Computed values

crystal, space group, functional, valence-band effective DOS at 300 K [per cm³], valence-band separation E_v1 − E_v2 within the VBM spin channel [eV], ΔE to VB top of opposite spin [eV]
In2NpCl4F2, "C2/m, no. 12", r²SCAN+rVV10, 8.3e+19, 0.03, 0.05
Fr(O2)4, "Immm, no. 71", r²SCAN, 5.5e+20, 1.88, 0.50